Simulation summary

[SevenNet-l3i5 (machine-learned potential)] cubic diamond (C), P_C, site fraction 1/32: substitution energy = 3.42 eV
[RPBE] ordered Si0.5Sn0.5 in Pmma, S_Sn, site fraction 1/16 (remark: doubtful: it includes the strain energy of another functional's geometry): substitution energy = -0.70 eV
[PBE] LaYGeO5 in Pc, F_O (site 4 of 10), site fraction 1/20: substitution energy = 0.50 eV
[r²SCAN+D3(BJ)] InAlO3 in P6_3/mmc, Si_Al, site fraction 1/6: substitution energy = 3.20 eV
[LDA] ordered PbZr0.5Ti0.5O3 in P4mm, Cu_Pb (site 2 of 2), site fraction 1/6 (remark: doubtful: it includes the strain energy of another functional's geometry): substitution energy = 2.41 eV
[PET-MAD-S 1.6 (machine-learned potential)] Pb3S2Se in I4/mmm, Cl_S, site fraction 1/10: substitution energy = -0.43 eV
[PET-OMat-S (machine-learned potential)] TaMoN2 in P-6m2, Ti_Ta, site fraction 1/9: substitution energy = -1.42 eV
[PBE] KLaF4 in Pmn2_1, Na_K, site fraction 1/4: substitution energy = 0.27 eV